1. Σ3 (112)[1-10] symmetric tilt CSL boundary in CsCl-type RuAl with Ru substituted by P, area per solute atom of 0.87 nm²: RPBE (remark: not checked against measurements) minimum segregation energy over all sites, relative to a substitutional site in bulk RuAl (negative if bound) -1.00 eV
2. Al substituting for Ru at the metastable form of the coincidence interface of RuAl(110) with O-terminated α-quartz SiO2(0001), one antisite atom per 1.26 nm², 10:6 coincidence of surface cells, 0° rotation, SiO2 strained by 1.1% and -1%: PBEsol (remark: not checked against measurements; an idealized interface, with no sites tried inside the SiO2; the partner has distorted; the clean interface may be only metastable; the interface was relaxed in a higher electronic state) minimum segregation energy over all sites, relative to a substitutional site in bulk RuAl (negative if bound) -3.20 eV
3. S substituting for Ru at the coincidence interface of RuAl(110) with N-terminated TiN(111), solute replacing the most compressed Ru atom, one per 1.64 nm², 13:21 surface-cell coincidence, 11.3° rotation, strain on TiN 1.7% and -1.2%: r2SCAN (remark: not checked against measurements; an idealized interface, with no sites tried inside the TiN) segregation energy relative to a substitutional site in bulk RuAl (negative = favorable segregation) -1.08 eV
4. substitutional Cl on the Al site at the RuAl(110)/Ti(0001) coincidence interface, 1 solute per 1.26 nm², 10:18 surface unit cell match, twist angle 5.3°, Ti strain -2.2% and -4.2%: RPBE (remark: not checked against measurements; an idealized interface, with no sites tried inside the Ti) minimum segregation energy over all sites, relative to a substitutional site in bulk RuAl (negative if bound) -1.32 eV
5. Ru substituting for Al at the coincidence interface of RuAl(110) with Ta-terminated WC-type TaN(0001), one antisite atom per 1.51 nm², matched at 6:10 surface cells, rotated by 24.7°, TaN strained by 1.6% and -0.5%: RPBE (remark: not checked against measurements; an idealized interface, with no sites tried inside the TaN) minimum segregation energy over all sites, relative to a substitutional site in bulk RuAl (negative if bound) -0.93 eV
6. Ru substituting for Al at the coincidence interface of RuAl(110) with Si-terminated 3C-SiC(111), substituting on the most compressed Al site, one antisite atom per 1.64 nm², matched at 13:20 surface cells, rotated by 16.1°, SiC strained by 0.8% and -1.3%: r2SCAN (remark: not checked against measurements; an idealized interface, with no sites tried inside the SiC; the host has moments that may be an artifact) segregation energy relative to a substitutional site in bulk RuAl (negative = favorable segregation) 0.15 eV